Simulation summary

formula & symmetry & system & method & result \\
\hline
Os2Al3 & I4/mmm & free-standing 0.44 nm thick (110) film, 2 atomic layers & PBEsol on rescaled r2SCAN geometries & density of states at the Fermi level 0.862 states/(eV atom) \\
antipolar orthorhombic Pbca Hf0.5Zr0.5O2 with a barium cation fraction of 3.12% and a compensating oxygen-vacancy concentration of 1.56% of O sites & - & clamped to the polar phase's (111) plane at 0% biaxial strain, in its own lowest orientation, one quasi-random Zr16Hf15BaO63 cell & r2SCAN+rVV10 & volume per cation site 33.80 Å³; mean in-plane stress (positive if tensile) 1.3 GPa \\